First-principles data

r2SCAN ΔSCF run on TiN(001)–monoclinic ZrO2(010)–TiN(001) sandwich structure, added Cl atom (bonded to 2 Zr at 2.53 to 2.61 Å and 1 Ti at 2.54 Å; 2.3 Å into the monoclinic ZrO2(010) from the electrode's outer plane) at Cl on O's site (2.3 Å into the monoclinic ZrO2(010) from the electrode's outer plane) in a stack (remark: atoms' shifts narrowly missed their lab check; one small model of the interface; the stack has a lower, rebuilt form; includes a wider rearrangement of the stack; the stack's own moments are left out; the oxide's binding energies are probably too high) finished: Cl 2p3/2 core-electron binding energy (CEBE) from the Fermi level, with one-line calibration to experiment = 199.89 eV
RPBE//r2SCAN+rVV10 run on Cl-Si(100) surface (2×1, 1 Cl on each dimer atom), etch step Cl2(g) → Cl (on the site's neighbour Si and the site's own Sn) + Cl (on the site's own Sn), with the surface's Si-Sn (the named bond) parted (the first reaction of Cl2 near the Sn-Si back bond of (*Si)2SnCl2; once the site has reacted with 1 Cl2; Sn in place of the reacting Si atom), 1.18 nm² cell (remark: r2SCAN+rVV10 missed its lab check on barriers; a higher saddle may lie on the way; another bond may react more easily; includes the strain of a crowded layer) finished: activation energy from the adsorbed state = 1.48 eV, ETS (relative to separated reactants) = 1.58 eV, Ea,rev = 2.47 eV, overall forward barrier (maximum energy rise between any two states in reaction order) = 1.58 eV
rev-vdW-DF2 run on dissociation of H from adsorbed AlH2(N(CH3)3), leaving AlH(N(CH3)3)* with H* also adsorbed, on the Al-terminated (10-11) facet of Ni2Al3 (remark: this method missed its lab check) finished: activation energy from the adsorbed reactant = 0.36 eV
rev-vdW-DF2 run on Ti on Mo's site in free-standing monolayer MoS2 (2H) under 2% biaxial compression (remark: a lower bound, as the guest's own compounds aren't counted; not checked against measurements) finished: neutral-state formation energy at Mo-rich chemical potentials, with hexagonal close-packed titanium as the Ti source = 0.21 eV, neutral-state formation energy at S-rich chemical potentials, with hexagonal close-packed titanium as the Ti source = -2.43 eV
r2SCAN ΔSCF on r2SCAN+rVV10 geometries run on hydroxylated hexagonal La2O3(0001), with 10.0 OH per nm², I atom (in H2ISi; bonded to Si) of reacted SiH2I2 (split into H2ISi (on O) and I (on La)), coverage 0.83 per nm² (remark: not checked against measurements; one of several forms of this termination; the surface is metastable, as it has a lower form; other products may be lower; a little less sure, as it converged slowly) finished: I 3d5/2 XPS chemical shift referenced to the I atom bonded to Si in the free SiH2I2 molecule = -2.77 eV, electronic relaxation part of the iodine 3d5/2 XPS shift, referenced to I attached to Si in SiH2I2 vapour = -0.99 eV
PBEsol ΔSCF on r2SCAN+rVV10 geometries run on α-cristobalite SiO2(101) with 4.9 single silanols per nm², F atom (in F4HO2W; bonded to W; accepting 2 H bonds from O; one of 4 alike) of the adsorbed product of the step O-WF5* + H2O2 → O-WF4(OOH)* + HF (earlier: WF6 binds at O-H and loses F as HF), coverage 0.61 per nm² (remark: its lab check passed, but had no case like this; the product may have lower forms) finished: EB(F 1s) (adsorbate-free surface E_vac = 0, calibrated to one experimental line) = 691.31 eV
PBE0-D3(BJ)//ωB97X-D3(BJ) run on gaseous WCl4(OiPr)2, name: tetrachlorodiisopropoxotungsten (remark: not checked against measurements) finished: VIE = 9.84 eV, EA (vertical) = 2.99 eV, adiabatic electron affinity Eea = 3.25 eV, anion VDE = 3.44 eV
PBEsol ΔSCF on r2SCAN+rVV10 geometries run on O(2×1)/W(110) with threefold-hollow adsorption at θ_O = 0.5, surface W atom (bonded to 2 O and 10 W, and to C of the adsorbate; 1.1 Å below the adsorbate-free surface's top heavy atom) beside the adsorbed product of the step ZnEt2 → ZnEt* + Et*, coverage 0.88 per nm² (remark: its lab check passed, but had no case like this; the product may have lower forms) finished: EB(W 4f7/2) (EF = 0, calibrated to one experimental line) = 31.85 eV, XPS chemical shift of W 4f7/2 from the substrate component = 0.46 eV
r2SCAN run on an extra Ir atom in phosphosilicate glass with one P to eight Si, charge +2, Fermi level at mid-gap, mean over cells' lowest sites (remark: not checked against measurements; the glass is a bond-switching model) finished: incorporation energy with respect to bulk Ir = 6.87 eV, E_sol (ref. free Ir atom) = -0.24 eV
TASK on r2SCAN geometries run on Zn2SnO4 (P4122) with 25% of the Sn sites occupied by W (3.1×10²¹ cm⁻³), periodic array of neutral dopants, at the undoped r2SCAN lattice, no spin-orbit coupling (remark: not checked against measurements) finished: theoretical center of gravity of the majority-spin in-gap impurity band relative to the valence-band maximum = 2.67 eV, theoretical E_bottom(in-gap impurity band, majority spin) − EV = 2.49 eV, theoretical in-gap impurity band (IB) upper edge for majority spin (VBM = 0) = 2.82 eV, occupation of the spin-up (majority) impurity band in the bandgap = 100 %, W-projected weight of the in-gap impurity band (majority spin) = 73 %, total projected weight on W's neighbors of the in-gap impurity states in the majority spin channel = 16 %
r2SCAN run on amorphous Ta3N5 with one added In atom, mean over cells' lowest sites (remark: not checked against measurements; a learned potential made the glass; charge or spin leaves the guest in some cells; a charge between them is left out, as it didn't stay on the guest) finished: (+3/+1) level relative to the valence band maximum = 1.34 eV
HSE06 run on cubic BN, Si_B–Vac_N pair, charge 0, spin 1, about C3v symmetry, nucleus: B with 4 N at 1.55 to 1.58 Å, 2.65 Å from the atom with the most spin, mean of 6 alike finished: e²qQ/h for ¹¹B = 0.15 MHz, local spin population from Voronoi analysis = 0.004 electrons, l = 0 projected spin population in the atom's PAW sphere = 0.001 electrons